First-principles data

formula & case & functional & r(C-H) [Å] & shortest C–C bond length [Å] & maximum C–C bond length [Å] & bond length between adsorbate C and surface Ru [Å] & vertical distance above the highest heavy atom of the adsorbate-free surface [Å] \\
\hline
Ru(0001), with a quarter layer of O in hcp hollows (2×2) & C atom (bonded to H and 2 C, and to Ru of the surface; one of 6 alike) of intact adsorbed benzene, coverage 0.99 per nm² & r²SCAN+rVV10 & 1.08 & 1.42 & 1.44 & 2.21 & 1.2 \\